Formula, Symmetry, Case, Method, Remark, Result, experiment
AlH₂Br adsorbed on the Mo (110) facet, -, -, detailed balance with unit sticking on rev-vdW-DF2, "this method missed its lab check on binding energies; some starts fell apart, so it may be short-lived", log10 of the desorption rate constant in s⁻¹ (200 °C) -15.8; log10 of the desorption rate constant in s⁻¹ (300 °C) -10.1; log10 of the desorption rate constant in s⁻¹ (400 °C) -6.2, -
clean Ir(111) slab, -, "etch step SF6(g) → 3 F (each on 1 Ir) + SF3 (near the surface, with no covalent bond to it), where the SF3 is held as a cation (SF6 breaking its S-F bond), surface area of 1.02 nm² per cell", r2SCAN+rVV10, a structure isn't fully relaxed, F-S distance at the transition state (a bond that the reaction breaks) 1.84 Å; lower bound on the transition state's imaginary frequency 410 cm-1, -
bare Ru(0001), -, "W atom (in F3W; bonded to 3 F, and to 2 Ru of the surface) of the adsorbed product of the step WF4* → WF3* + F* (earlier: WF6 dissociates at its bond to F, then the fragment gives F to the face), coverage 0.99 per nm²", r2SCAN+rVV10, the product may have lower forms, shortest bond length W-F 1.88 Å; longest bond length W-F 1.96 Å; shortest bond length W-Ru (to the surface) 2.37 Å; longest bond length W-Ru (to the surface) 2.40 Å; height above the adsorbate-free surface's top heavy atom 1.9 Å, -
an isolated pair of neutral Cr and Sr atoms, -, "lowest electronic state found, relative to the separate atoms", scalar-relativistic PBE0, not checked against measurements, interaction energy (0.25 Å apart) 9483.3 eV; interaction energy (0.3 Å apart) 6271.4 eV; interaction energy (0.35 Å apart) 4242.3 eV; interaction energy (0.4 Å apart) 2909.8 eV; interaction energy (0.45 Å apart) 2074.5 eV; interaction energy (0.5 Å apart) 1527.1 eV, -
surface reaction CH₃C(N)NH_ads → CH₃C(N)N_ads + H_ads on single-crystal Co(0001), -, -, harmonic transition-state theory on RPBE//rev-vdW-DF2, -, "log10 of the forward rate constant in s⁻¹ (200 °C) 0.2; log10 of the forward rate constant in s⁻¹ (300 °C) 2.5; log10 of the forward rate constant in s⁻¹ (400 °C) 4.1; log10 of the backward rate constant in s⁻¹ (300 °C, per site at unit coverages) 3.3", -
gallium nitride, -, "Ga-on-N antisite defect (Ga_N), charge -1, spin 1/2, about Cs symmetry, nucleus: Ga with 3 N at 1.93 to 1.96 Å and 1 Ga at 2.26 Å, 2.26 Å from the atom with the most spin", r2SCAN on HSE06 geometries, the isotropic part lacks core polarization; in a test radical the isotropic part was over 25% off the all-electron value, isotropic ⁶⁹Ga hyperfine coupling a 615 MHz; axial ⁶⁹Ga hyperfine coupling b (A∥ = a + 2b) 58.6 MHz, -
an O vacancy near the interface of amorphous Al2O3 on amorphous InGa3Zn2O8, -, "0.3 Å into the amorphous InGa3Zn2O8 from interface 1, total charge 0, reaction: the O vacancy + H2 → 2 H on its cations", HSE06, one path at one site in one model; not checked against measurements, energy of the initial state relative to the neutral site alone and H2 in the gas 0.47 eV; energy of the transition state relative to the neutral site alone and H2 in the gas 1.88 eV, -
surface reaction C₂H₅* → C₂H₄* + H* on the Si-terminated MnP-type RhSi(011) surface (axes b < a < c), -, -, r2SCAN+rVV10//rev-vdW-DF2, not checked against measurements, reaction energy (each species adsorbed separately) 0.60 eV, -
gas-phase ion-pair formation e⁻ + n-C4H10 → C2H5⁺ + C2H5⁻ + e⁻, -, parent molecule: butane, B2GP-PLYP-D3(BJ)//ωB97X-D3(BJ), not checked against measurements, thermochemical threshold energy at 0 K 12.01 eV, -
ZnTe, F-43m, interstitial Mo, HSE06, a lower state may be missing; a charge may not be stable; this method missed its lab check, highest stable charge 3 e, -
adsorbate-free CoSi₂(111) cut to expose an intact Si-Co-Si sandwich layer, -, "surface Co atom (bonded to 7 Si, and to O of the adsorbate; 0.5 Å below the adsorbate-free surface's top heavy atom; one of 2 alike) beside intact adsorbed O3, adsorption density 0.91 nm⁻²", r2SCAN on r2SCAN+rVV10 geometries, "at best metastable, as a reacted form is lower", "Bader charge of Co (ground state) -0.65 e; Bader charge of Co (with the core hole, counting its charge) -0.44 e", -
"F-modified Cl-Si(111) (originally one Cl on each top Si, 5.2 F/nm² in place of Cl)", -, "recoil ejection of F from the surface, one trajectory with 6.719 eV imparted along the outward normal to F lying 0.45 Å below the uppermost atom and held to the surface by 1 F-Si bond, 1.15 nm² surface cell at 0 K", r2SCAN molecular dynamics, -, rise of the F (at 6.86 fs) 0.53 Å; rise of the F (at 15.32 fs) 1.06 Å; rise of the F (at 24.36 fs) 1.50 Å; rise of the F (at 38.51 fs) 2.03 Å; rise of the F (at 56.6 fs) 2.56 Å, -
Li₂ZnSi, "P6₃/mmc, hexagonal", r2SCAN-optimized geometry, LAK, -, mean Fermi velocity 7.24 ×10⁵ m/s, -
In-Ga-O in the amorphous phase (In:Ga at. ratio 1:5), -, "60 Ga atoms, sample 1, generated by quenching, no defect introduced", r2SCAN with semicore states, such values missed their lab check; a learned potential made the glass, mean size of the quadrupole coupling C_Q of ⁷¹Ga (over all) 17.7 MHz; mean size of the quadrupole coupling C_Q of ⁷¹Ga (over the 31 bonded to 4 O) 18.1 MHz; mean size of the quadrupole coupling C_Q of ⁷¹Ga (over the 25 bonded to 5 O) 18.1 MHz; mean size of the quadrupole coupling C_Q of ⁷¹Ga (over the 4 bonded to 6 O) 12.1 MHz, -
(0001) surface of β-Si₃N₄ covered with NH₂ (6.0 nm⁻²) and NH (6.0 nm⁻²), -, "reaction N-SiH2Cl* + NH2 → N-SiHCl* + NH3 (hydrogen abstraction by a radical; following N-H* + SiH2Cl2 → N-SiH2Cl* + HCl; the grafted Si is bonded to one NH of the surface), in-plane supercell area of 1.50 nm²", transition-state theory on HSE06-D3(BJ)//r2SCAN+rVV10 with a CCSD(T) cluster correction, not checked against measurements, "log10 of the rate of crossing the barrier in s⁻¹ (from the gas at 1 Torr, per free site, 100 °C) 1.8; log10 of the rate of crossing the barrier in s⁻¹ (from the gas at 1 Torr, per free site, 200 °C) 2.1; log10 of the rate of crossing the barrier in s⁻¹ (from the gas at 1 Torr, per free site, 300 °C) 2.3; log10 of the rate of crossing the barrier in s⁻¹ (from the gas at 1 Torr, per free site, 400 °C) 2.5; log10 of the rate constant of crossing the barrier in s⁻¹ (from the adsorbed state, 100 °C) 8.6; log10 of the rate constant of crossing the barrier in s⁻¹ (from the adsorbed state, 200 °C) 9.3", -
the aqueous equilibrium [Cu(C6H5O7)(H2O)3]⁻ ⇌ [Cu(C6H5O7)(OH)(H2O)]²⁻ + H2O + H⁺, -, "ligand, in any protonation state: citrate", PBE0-D3(BJ)/SMD//B3LYP-D4 with 12 explicit outer waters, the same calculation in ωB97M-V/SMD missed its lab check; the method's mean absolute error on like measurements is 2.2 log units, pKa at 25 °C 9.4, -
the gas-phase abstraction AlH(CH3)2 + Cl → AlH(CH2)(CH3) + HCl, -, -, PW6B95-D3(BJ)//ωB97X-D3(BJ), -, reaction enthalpy at 298 K -19.9 kJ/mol, -
gaseous WFCl5, -, name: pentachlorofluorotungsten, r2SCAN-D4//ωB97X-D3(BJ), not checked against measurements, vertical ionization energy 10.65 eV; adiabatic ionization energy 10.18 eV; vertical electron affinity 3.54 eV; adiabatic electron affinity 3.80 eV; anion vertical detachment energy 3.89 eV, -
alpha-tungsten hexachloride, -, -, r2SCAN+rVV10//rev-vdW-DF2, not checked against measurements; has imaginary modes, energy of formation -1.12 eV/atom, formation enthalpy = -593.7 kJ/mol (298.15 K)
bare m-HfO₂(-111) surface, -, "surface O atom (bonded to 3 Hf, and to Mo of the adsorbate; 1.2 Å below the adsorbate-free surface's top heavy atom) beside the adsorbed product of the step MoO2Cl2 → MoO2Cl* + Cl*, adsorption density 0.76 nm⁻²", r2SCAN+rVV10, the product may have lower forms, shortest bond length O-Hf 2.11 Å; longest bond length O-Hf 2.23 Å; bond length O-Mo (to the adsorbate) 2.24 Å, -
isolated neutral Na–Ta atom pair, -, minimum-energy electronic state among those found, scalar-relativistic r2SCAN, -, energy of the next electron configuration found above the lowest (2 Å apart) 0.02 eV; energy of the next electron configuration found above the lowest (2.2 Å apart) 0.18 eV; energy of the next electron configuration found above the lowest (2.4 Å apart) 0.25 eV; energy of the next electron configuration found above the lowest (2.6 Å apart) 0.27 eV, -
Rh₂Si, "Pnma, orthorhombic", -, r2SCAN + Boltzmann transport, this method missed its lab check; the mean free path is too short for Boltzmann transport to be reliable, "electron mean free path at 295 K, as ρλ over the phonon-limited resistivity (along a) 2.56 nm; electron mean free path at 295 K, as ρλ over the phonon-limited resistivity (along b) 2.50 nm; electron mean free path at 295 K, as ρλ over the phonon-limited resistivity (along c) 2.68 nm; current-weighted electron mean free path at 295 K (along a) 3.07 nm; current-weighted electron mean free path at 295 K (along b) 3.09 nm; current-weighted electron mean free path at 295 K (along c) 3.13 nm", -
Si–O bond cleavage in Si(OH)₃-OSi(OH)₃ (SiO₂ cluster model) by two HF molecules in aqueous solution, -, "3 more waters included explicitly, 1 mol dm⁻³ etchant with its components already associated, proceeds associatively", B3LYP-D4/C-PCM, this method missed its lab check, Gibbs energy rise at 25 °C (between the two points that set ωB97M-V's barrier) 44.5 kJ/mol, -
zincblende silicon carbide, -, "Nb dopant on a C site (Nb_C), 1×10²⁰ cm⁻³ defects in the +1 charge state, Nb displaced from the lattice site on relaxation, without phonon–carrier scattering", PBEsol (partly with r2SCAN force constants) + T-matrix and Boltzmann transport, "the same calculation in r2SCAN missed its lab check on dopants that give free carriers; the defect's scattering is probably a little low; may not be converged in the phonon mesh; from a small supercell, whose images affect the defect strongly", lattice thermal conductivity at 200 K 196 W/(m K); lattice thermal conductivity at 400 K 120 W/(m K); lattice thermal conductivity at 600 K 89.5 W/(m K), -
tantalum, "Im-3m, cubic", "[001] step on the (110) surface, 8-fold coordinated Ta atom (neighbors within 3.41 Å) on the stepped (750) surface with 13.9 Å wide terraces and unreconstructed single-layer steps", PBEsol, -, outward displacement from the bulk site (normal to the vicinal surface) -0.28 Å; mean change in its bond lengths from the bulk -3.4 %; centre of its occupied d states (relative to the Fermi level) -1.55 eV, -
electron-impact ion-pair formation from gas-phase PtCl(CO)₂ giving Pt(CO)₂⁺ and Cl⁻, -, -, r2SCAN-D4//ωB97X-D3(BJ), not checked against measurements, thermochemical threshold energy at 0 K 8.04 eV, -
"thermal ALD of NiSi2 on Si-terminated NiSi2(111) from Ni(Me-amd)2, then SiH4, then H2", -, "doses: 10 Pa for 2 s then 100 Pa for 10 s then 100 Pa for 10 s, with 5 s purges, Me-amd: N,N'-dimethylacetamidinate", a mean-field microkinetic model on rev-vdW-DF2 (worse than guessing on published processes), "this model missed its lab check; growth from the precursor alone may be false; the precursor already loosens a ligand as it lands; the model has no sink for the precursor's carbon, so any that stays limits growth; saturation is unsure, as dense layers rebuild the surface; no growth of NiSi2, with solid Si3N4 favoured; that may be false, as this functional puts deposition too far uphill; not yet steady", net Ni growth per cycle (100 °C) 0.013 atoms/nm²; net Si growth per cycle (100 °C) 0.00 atoms/nm², -
amorphous InGaZnO4, -, "O atom (bonded to 1 In and 3 Zn; 3.00 Å from the defect) at an O vacancy holding two H (charge 0; as two H on metals; the missing O was bonded to 1 Ga and 3 Zn; nearest metals Zn at 1.7 Å, Zn at 1.9 Å, Zn at 2.5 Å, Ga at 3.1 Å and In at 3.4 Å)", HSE06 on r2SCAN geometries, such values missed their lab check; a learned potential made the glass, quadrupole coupling C_Q of ¹⁷O -2.19 MHz, -
isolated neutral Na–Re atom pair, -, "lowest state found, E(AB) − E(A) − E(B)", scalar-relativistic r2SCAN, "not checked against measurements; lacks spin-orbit coupling, which matters here", interaction energy (0.9 Å apart) 148.5 eV; interaction energy (1 Å apart) 96.42 eV; interaction energy (1.1 Å apart) 63.03 eV; interaction energy (1.2 Å apart) 41.75 eV; interaction energy (1.3 Å apart) 27.90 eV; interaction energy (1.4 Å apart) 18.76 eV, -
the aqueous cleavage of the Si-O bond of SiF3-OSi(OH)2F (a cluster model of SiO2) by water, -, "3 further explicit waters, in pure water, associative path", ωB97M-V/SMD//B3LYP-D4, this method missed its lab check, "Gibbs energy of the reactant complex relative to the separated reactants (25 °C) 8.3 kJ/mol; Gibbs energy of the first transition state relative to the separated reactants (Si-O forms, 25 °C) 15.4 kJ/mol; Gibbs energy of the first intermediate relative to the separated reactants (adduct, 25 °C) -2.2 kJ/mol; Gibbs energy of the second transition state relative to the separated reactants (H transfer, 25 °C) 3.2 kJ/mol; Gibbs energy of the second intermediate relative to the separated reactants (adduct, 25 °C) 2.0 kJ/mol; Gibbs energy of the third intermediate relative to the separated reactants (adduct, 25 °C) 20.0 kJ/mol", -
gas-phase protolysis MoOF4 + HN(CH3)2 → MoO(N(CH3)2)F3 + HF, -, -, ωB97M-V//ωB97X-D3(BJ), this method missed its lab check on transition metals' reaction enthalpies, reaction enthalpy at 298 K 8.5 kJ/mol; Gibbs energy of reaction at 100 °C and 1 bar 13.1 kJ/mol; Gibbs energy of reaction at 200 °C and 1 bar 14.8 kJ/mol; Gibbs energy of reaction at 300 °C and 1 bar 16.5 kJ/mol; Gibbs energy of reaction at 400 °C and 1 bar 18.1 kJ/mol, -
gas-phase reaction Ir(acac)(cod) → Ir(CH3)(cod) + CH3C(O)CHCO, -, "acac: acetylacetonate, cod: 1,5-cyclooctadiene", ωB97M-V//PBE0-D3(BJ), not checked against measurements, reaction enthalpy at 298 K 317.3 kJ/mol, -